DFT results

According to optB86b-vdW on r2SCAN geometries, Co_N in VN (space group P-6m2, hexagonal) (remark: not checked against measurements) has a dissolution energy of Co with bulk Co and N2 as reference states of 7.45 eV.
According to PBEsol on rescaled r2SCAN geometries, C_i in RuSi (space group Pm-3m, cubic) (minimum-energy position, 2 Si and 4 Ru around C, diamond as the C reservoir) (remark: not checked against measurements) has a heat of solution without zero-point correction of 3.45 eV.